Calculated properties

Formula  Symmetry  System  Functional  Remark  Substitution energy [eV]
YSb₄Te₇  #164  Mn incorporated on the Sb sublattice (6-fold site), 1 out of 12  PBEsol  doubtful: it includes the strain energy of another functional's geometry  -0.31
La₃Pd₄  #148  Ba incorporated on the La sublattice, 1 out of 12  r²SCAN+SOC  doubtful: it includes the strain energy of another functional's geometry  0.90
cubic perovskite BaNbO3  Pm-3m  Cs substituting for Ba, 1 in 8  optB86b-vdW  doubtful: it includes the strain energy of another functional's geometry  1.88
tribarium silicate  #140  Cs incorporated on the Ba sublattice (8-fold site), 1 out of 12  r²SCAN+D3(BJ)  doubtful: it includes the strain energy of another functional's geometry  4.39
wurtzite zinc telluride  -  Sn incorporated on the Te sublattice, 1 out of 18  PBEsol  doubtful  2.52
K₂PbSn₂Se₄  #12  Ge incorporated on the Sn sublattice, 1 out of 12  HSE06  doubtful: it includes the strain energy of another functional's geometry  0.35
Mg₄SeTe₃  #160  Br incorporated on the Se sublattice, 1 out of 4  PBEsol  -  1.20
CaCu₂Si  #194  Ag incorporated on the Cu sublattice, 1 out of 16  optB88-vdW  doubtful: it includes the strain energy of another functional's geometry  0.40
CuAu-type LiBi  -  Sb incorporated on the Bi sublattice, 1 out of 16  PET-OMat-S (machine-learned potential)  -  -0.09
layered perovskite SRO214  #139  Cl incorporated on the O sublattice (next to 1 Ru), 1 out of 20  N12  doubtful: it includes the strain energy of another functional's geometry  1.44
PtNiCu₂  #139  Co incorporated on the Ni sublattice, 1 out of 8  PBEsol  -  0.36
WAl₄  #8  Sn incorporated on the Al sublattice (site 2 of 7), 1 out of 24  r²SCAN+SOC  doubtful: it includes the strain energy of another functional's geometry  0.85
HgZnTe₂  #156  Sb incorporated on the Te sublattice (next to 4 Hg), 1 out of 16  r²SCAN+rVV10  doubtful: it includes the strain energy of another functional's geometry  0.79
Sc₂HfIr₉  #123  Pt incorporated on the Ir sublattice (site 1 of 4), 1 out of 18  PBEsol  -  -0.43
Ba₂SiTe₄  #11  Sr incorporated on the Ba sublattice (site 2 of 2), 1 out of 8  r²SCAN+SOC  -  0.57
Ba2Y2Ge2O  I4/mmm  P substituting for O, 1 in 5  SevenNet-l3i5+D3(BJ) (machine-learned potential)  -  4.09
Ba4SiCl4  C2/m  La substituting for Ba (next to 4 Cl and 2 Si), 1 in 12  mBEEF  doubtful: it includes the strain energy of another functional's geometry  0.66
SrPdGe3  I4mm  Cd substituting for Pd, 1 in 5  PET-OMAD-S (machine-learned potential)  -  1.72
In₄Ga₄SSe₇  #8  Cd incorporated on the Ga sublattice (site 1 of 4), 1 out of 8  MACE-MPA-0+D3(BJ) (machine-learned potential)  -  0.65
In₃Ga₂N₅  #119  Al incorporated on the Ga sublattice, 1 out of 10  mBEEF  doubtful: it includes the strain energy of another functional's geometry  -1.93
CaRhAl₅  #123  La incorporated on the Ca sublattice, 1 out of 4  rVV10+SOC  doubtful: it includes the strain energy of another functional's geometry  -0.50
In₃Al₂As₂Sb₃  #8  Cd incorporated on the Al sublattice (site 2 of 2), 1 out of 6  PET-OMat-S (machine-learned potential)  -  0.15
Hf₄SnSe₈Te₂  #156  Br incorporated on the Te sublattice (site 1 of 2), 1 out of 6  r²SCAN+D3(BJ)  -  -0.90
Mg₃NbCo₈  #156  Cd incorporated on the Mg sublattice (next to 12 Co, 3 Mg and 1 Nb), 1 out of 9  r²SCAN  -  0.37